{"formula": "the gas-phase dissociative ionization e⁻ + SiF(SH) → SiF + SH⁺ + 2 e⁻", "xc": "CCSD(T)//ωB97X-D3(BJ)", "remark": "not checked against measurements", "thermochemical threshold energy at 0 K [eV]": 14.07}
{"formula": "initially bare Si(100), with buckled dimers (p(2×2)), after adsorbing 5.1 Br per nm²", "case": "reaction 1/2 Br2(g) → Br(surface), 1.18 nm² cell", "xc": "rev-vdW-DF2//r2SCAN+rVV10", "remark": "r2SCAN+rVV10 missed its lab check on metals", "mean reaction energy (from zero up to this coverage) [eV]": -2.25, "mean reaction energy (from 3.4 per nm² up to this coverage) [eV]": -2.22}
{"formula": "orthorhombic (Pca2_1) Hf₀.₅Zr₀.₅O₂(001) ferroelectric capacitor with Ti-terminated TiN(111) electrodes at zero bias", "case": "8 cation planes thick, ordered alloy, rock-salt TiN strained to fit the film, abrupt single-domain model, polarization counted from cubic fluorite, polarized from bottom to top, with one O vacancy between cation planes 4 and 5 from the bottom, on a site that is fourfold in the bulk, one per 79 Å², neutral cell", "xc": "r2SCAN+rVV10", "remark": "not checked against measurements; the film became distorted at an interface", "vacancy formation energy (relative to O2 at 0 K, uncorrected) [eV]": 6.51, "number of electrons that the defect gives the bottom electrode's own atoms (Bader)": -0.02, "number of electrons that the defect gives the top electrode's own atoms (Bader)": -0.01}
{"formula": "alpha-quartz O₂Si", "sg": "P3₂21", "case": "fluorine in an interstitial position (Fᵢ), charge -1, C1 symmetry, atom: the defect's F, with 1 Si as neighbours", "xc": "PBEsol at r2SCAN's lattice", "single-atom (Einstein) wavenumber (stiffest axis, with all other atoms held) [cm-1]": 525}
{"formula": "5-atom Au cluster on TiN(111) terminated by a complete NH layer at the positions of the next N layer", "case": "most stable configuration found, no reaction with the surface", "xc": "RPBE", "remark": "the same calculation in r2SCAN+rVV10 missed its lab check; a larger cell may hold a lower, longer shape; an idealized termination", "binding energy per atom against isolated adatoms (positive if bound) [eV]": 0.52, "energy to detach one atom as an isolated adatom [eV]": 0.87, "energy per atom relative to the bulk metal [eV]": 0.81, "binding energy per atom against free atoms (positive if bound) [eV]": 1.65, "energy to split into adsorbed clusters of 3 and 2 atoms [eV]": 0.72}
{"formula": "Ga on W's site in free-standing monolayer 2H-WS2", "xc": "HSE06 hybrid DFT", "remark": "a charge is only barely stable", "most stable charge with Fermi level in mid gap [e]": 0.00, "highest stable charge [e]": 1, "lowest stable charge [e]": -2}
{"formula": "AlN", "sg": "P6₃mc", "case": "cubic stacking inclusion, four layers thick, on (0001), both interfaces combined, period 55 Å", "xc": "r2SCAN meta-GGA", "remark": "not checked against measurements", "theoretical band gap without the fault [eV]": 4.906}
{"formula": "isolated neutral N–Bi diatomic system", "case": "head-on impact, CM-frame energies, lowest electronic state obtained", "xc": "scalar-relativistic LDA", "remark": "not checked against measurements; lacks spin-orbit coupling, which matters here", "distance of closest approach (at 1 eV) [Å]": 1.494, "distance of closest approach (at 3 eV) [Å]": 1.449, "distance of closest approach (at 10 eV) [Å]": 1.340, "distance of closest approach (at 30 eV) [Å]": 1.176, "distance of closest approach (at 100 eV) [Å]": 0.936, "distance of closest approach (at 300 eV) [Å]": 0.708}
{"formula": "Ru", "sg": "P6₃/mmc", "case": "cleavage along a (0001) plane doped with Al at Ru sites, Al areal density 3.95 nm⁻², i.e. 1 per 4 in-plane primitive cells, uncharged cell, interlayer spacing 2.13 Å at the cut", "xc": "r2SCAN+rVV10 on r2SCAN geometries", "remark": "the same calculation in r2SCAN missed its lab check", "change in the relaxed work of separation per Al atom (its segregation energy from the crystal to the new surface, negative if it embrittles) [eV]": -0.94, "relative change in the relaxed work of separation (from the pure crystal's) [%]": -9.1}
{"formula": "dissociation of gas-phase NO⁺ into N⁺ and O", "xc": "ωB97M-V//ωB97X-D3(BJ)", "remark": "not checked against measurements", "dissociation energy at 0 K [eV]": 11.74}
{"formula": "Al adatom on freestanding monolayer 1T-PtSe₂", "xc": "HSE06 hybrid DFT", "most stable charge with Fermi level in mid gap [e]": 0.00, "highest stable charge [e]": 1, "lowest stable charge [e]": -1}
{"formula": "AlMe3 adsorbed on GaAs(110), with one OH on each top Ga and one H on each top As", "case": "coverage 0.74 per nm², intact", "xc": "HSE06-D3//r2SCAN+rVV10", "remark": "not checked against measurements; the surface is metastable, as it has a lower form; at best metastable, as a reacted form is lower in r2SCAN+rVV10", "adsorption energy (against half a free Al2Me6 molecule) [eV]": -1.08}
{"formula": "isolated neutral La–Hg diatomic system", "case": "lowest-energy electronic solution found", "xc": "scalar-relativistic r2SCAN", "highest occupied orbital energy (1.5 Å apart) [eV]": -2.72, "highest occupied orbital energy (1.6 Å apart) [eV]": -2.66, "highest occupied orbital energy (1.8 Å apart) [eV]": -3.11, "highest occupied orbital energy (2 Å apart) [eV]": -3.20, "highest occupied orbital energy (2.2 Å apart) [eV]": -3.27, "highest occupied orbital energy (2.4 Å apart) [eV]": -3.32}
{"formula": "amorphous InGaZnO₄", "case": "In atom (bonded to 5 O; 3.12 Å from the defect) at interstitial H (charge -1; as a hydroxyl; nearest metals Zn at 2.4 Å, Ga at 2.4 Å, Zn at 2.5 Å, In at 2.7 Å and In at 2.8 Å)", "xc": "HSE06 on r2SCAN geometries", "remark": "such values missed their lab check, which had only other elements; a learned potential made the glass; metals trap two of the electrons, and in HSE06 such forms are almost never as stable as charge +1", "quadrupole coupling C_Q of ¹¹⁵In [MHz]": 197}
{"formula": "amorphous HfO₂ capacitor with TiN(001) electrodes and 5.2 excess O atoms per nm²", "case": "Hf atom (bonded to 7 O at 2.04 to 2.25 Å; 3.4 Å into the amorphous HfO2 from the electrode's outer plane) in a stack", "xc": "r2SCAN ΔSCF", "remark": "atoms' shifts narrowly missed their lab check; one small model of the interface; the stack has a lower, rebuilt form; the shift's zero is unsure by a few tenths of an eV; the frozen core made Hf's shifts 21% too large in test molecules", "core-level Hf 4f binding-energy shift (relative to the mean line 3 to 5.5 Å from the metal in the amorphous HfO2) [eV]": -0.08}
{"formula": "CSi", "sg": "F-43m", "case": "under (111)[11-2] shear, all other stress components relaxed", "xc": "r2SCAN meta-GGA", "strain energy (at 21% shear strain) [meV/atom]": 188.6, "strain energy (at 24.5% shear strain) [meV/atom]": 247.0, "strain energy (at 28% shear strain) [meV/atom]": 310.3, "strain energy (at 31.5% shear strain) [meV/atom]": 377.4, "strain energy (at 35% shear strain) [meV/atom]": 447.6, "strain energy (at 38.5% shear strain) [meV/atom]": 520.2}
{"formula": "non-polar orthorhombic (Pbcn) HfO2 with Al on 12.5% of the cation sites, Ce on 6.25% of the cation sites and compensating vacancies on 3.12% of the O sites", "case": "stress-free, one quasi-random Hf26Al4Ce2O62 cell", "xc": "r2SCAN+rVV10", "effective coordination number of Al": 5.0, "mean bond length of Al [Å]": 1.890, "effective coordination number of Hf": 5.7, "mean bond length of Hf [Å]": 2.074, "effective coordination number of Ce": 6.2, "mean bond length of Ce [Å]": 2.269}
{"formula": "bare Cu(111)", "case": "reaction C2H5* + H2 → C2H6 + H* at a full inhibitor layer of iodoethane (bound by EtI → C2H5* + I*; 2.7 per nm²), 1.48 nm² cell, gas at 10 Pa", "xc": "transition-state theory on rev-vdW-DF2//r2SCAN+rVV10", "remark": "r2SCAN+rVV10 missed its lab check on layers' densities and losses", "Arrhenius activation energy of the reaction from the adsorbed state (250 °C) [eV]": 0.63, "log10 of the rate constant of the reaction from the adsorbed state in s⁻¹ (250 °C)": 3.9, "log10 of the reverse rate constant in s⁻¹ (250 °C)": -5.5, "Arrhenius activation energy of desorption of the gaseous product (250 °C) [eV]": 0.21, "log10 of the rate constant of desorption of the gaseous product in s⁻¹ (250 °C)": 11.6, "log10 of the reaction probability per collision (250 °C)": -8.3}
{"formula": "Si₂N dangling-bond center near the Si(001)–Si₂N₂O interface after H addition", "case": "4.7 angstroms inside the Si₂N₂O (amorphous) from interface 2", "xc": "r2SCAN meta-GGA", "remark": "one site in one model; shallow levels aren't counted; a lower structure may be missing", "stable charge across the gap of Si [e]": 0.00}
{"formula": "reaction Mo(N(CH3)2)* → Mo(CH3NCH2)* + H* on Si-terminated tetragonal MoSi2(112)", "xc": "harmonic transition-state theory on optB88-vdW//rev-vdW-DF2", "remark": "the same calculation in rev-vdW-DF2 missed its lab check on barriers; the barrier may be too low, as DFT didn't follow the whole path", "log10 of the forward rate constant in s⁻¹ (200 °C)": 7.3, "log10 of the forward rate constant in s⁻¹ (300 °C)": 8.2, "log10 of the forward rate constant in s⁻¹ (400 °C)": 8.9, "log10 of the backward rate constant in s⁻¹ (300 °C, per site at unit coverages)": 5.9}
{"formula": "gas-phase reaction Ti(nBu)(NMe2)3 → TiH(NMe2)3 + C4H8", "case": "C4H8: 1-butene", "xc": "ωB97M(2)//PBE0-D3(BJ)", "remark": "not checked against measurements", "reaction enthalpy at 298 K [kJ/mol]": 113.7}
{"formula": "amorphous Si₃N₄, surface groups: 4.3 NH₂/nm² + 4.3 NH/nm²", "case": "reaction Mo(MeCp)(CO)2(NO) → Mo(MeCp)(CO)(NO)* + CO (Mo(MeCp)(CO)2(NO) = dicarbonyl(methylcyclopentadienyl)(nitrosyl)molybdenum) at a full inhibitor layer of acetylacetone (enol) (bound by Hacac + NH2* → C5H7O2* + NH3; 3.4 per nm²), less one molecule per cell,, at a gas pressure of 10 Pa, in a 1.16 nm² simulation cell", "xc": "transition-state theory on HSE06-D3(BJ)//r2SCAN+rVV10", "remark": "not checked against measurements; an unconfirmed saddle; its edge-sharing tetrahedra may be unusually reactive; one patch of a glass that a learned potential made; the slab has a lower form; with estimated vibrations", "log10 of the rate constant of the reaction from the adsorbed state in s⁻¹ (250 °C)": -12.6}
{"formula": "O vacancy close to the Si(001)/HfO₂ interface", "case": "in amorphous HfO₂, 6.5 Å from interface 1 (HfO₂ on the top Si(001) surface), site bonded to 3 Hf", "xc": "HSE06 hybrid DFT", "remark": "one site in one model; a lower structure may be missing; this method missed its lab check; includes rebonding", "mass-weighted displacement ΔQ between the charge states (+2/+1) [amu^½ Å]": 5.8}
{"formula": "diamond-cubic Ge", "sg": "Fd-3m", "case": "Sn on Ge's site, with the pure elements as reservoirs", "xc": "r2SCAN with HSE06 band edges", "remark": "an unsure finite-size correction; not checked against measurements", "formation energy with Fermi level in mid gap [eV]": 0.30, "most stable charge with Fermi level in mid gap [e]": 0.00}
{"formula": "bare (111)-oriented iridium surface", "case": "Ru atom (bonded to H and 10 C) of intact adsorbed Ru(EtCp)2, adsorbed at an areal density of 0.98/nm²", "xc": "r2SCAN ΔSCF on r2SCAN+rVV10 geometries", "remark": "its lab check passed, but had no case like this; partly dissociated, with a bond stretched by over 18%; its calibration, in a metal, may not carry over; at best metastable, as a reacted form is lower; less sure for a transition metal in a compound", "core-level Ru 3d5/2 binding energy (from the Fermi level, calibrated to one measured line) [eV]": 280.91}
{"formula": "gas-phase reaction Ga(iPr-amd) → Ga + iPr-amd", "case": "iPr-amd: N,N'-diisopropylacetamidinato", "xc": "ωB97M-V//PBE0-D3(BJ)", "remark": "not checked against measurements", "bond dissociation enthalpy at 298 K [kJ/mol]": 352.7, "Gibbs energy of reaction at 298 K and 1 bar [kJ/mol]": 316, "Gibbs energy of reaction at 500 K and 1 bar [kJ/mol]": 288, "Gibbs energy of reaction at 700 K and 1 bar [kJ/mol]": 260}
{"formula": "cyclo[CCCH₂CHCHCCHCH](ads) on IrAl(110), Al/Ir-terminated", "xc": "optB88-vdW//rev-vdW-DF2", "remark": "the same calculation in rev-vdW-DF2 missed its lab check", "formation energy (against CH4(g) and H2(g)) [eV]": 9.26}
{"formula": "Cd-substituted polar orthorhombic ZrO₂ with Cd on 3.12% of cation sites and 1.56% of the O sites vacant to compensate it", "case": "stress-free, single Zr₃₁CdO₆₃ special quasirandom structure, lowest-barrier path found without constraints for polarization reversal in 32 formula units", "xc": "r2SCAN meta-GGA", "remark": "not checked against measurements", "switching barrier [meV per formula unit]": 28.7}
{"formula": "first transition state in the aqueous cleavage of the Ti-N bond of Ti(OH)3-NHTi(OH)3 (a cluster model of the oxidised surface of a nitride of Ti) by NH2OH (by its O)", "case": "3 further explicit waters, etchant at 1 mol/L, a path on which the metal first binds the new group; at this point: Ti-O forms", "xc": "ωB97M-V/SMD//B3LYP-D4", "Ti-N Wiberg bond order (bond to the leaving group)": 0.53, "intrinsic atomic orbital charge on the central Ti [e]": 1.41, "intrinsic atomic orbital charge on the leaving N [e]": -0.96, "Ti-O Wiberg bond order (forming bond)": 0.04}
{"formula": "CN on Se's site in free-standing monolayer 2H-WSe2", "xc": "r2SCAN+rVV10+SOC", "remark": "such values missed their lab check", "transition level above valence band (+1/0) [eV]": 0.36, "transition level below conduction band (+1/0) [eV]": 1.05, "transition level relative to the vacuum level (+1/0) [eV]": -4.73, "transition level above valence band (0/-1) [eV]": 1.28, "transition level below conduction band (0/-1) [eV]": 0.13, "transition level relative to the vacuum level (0/-1) [eV]": -3.81}
{"formula": "gaseous SeH(OMe)⁻", "case": "doublet, anion of: hydrido(methoxo)selenium", "xc": "ωB97X-D3(BJ)", "Se-H distance (center to ligand) [Å]": 1.462, "Se-O distance [Å]": 2.411, "H-Se-O angle [degrees]": 80}
{"formula": "Ir2P", "sg": "Fm-3m", "case": "r2SCAN structure", "xc": "HSE06 + Boltzmann transport with a constant mean free path", "remark": "the same calculation in r2SCAN missed its lab check; the lattice has imaginary phonons at 295 K in one or more functionals", "ordinary weak-field Hall coefficient at 295 K (negative if electron-like) [×10⁻¹⁰ m³/C]": 2.28}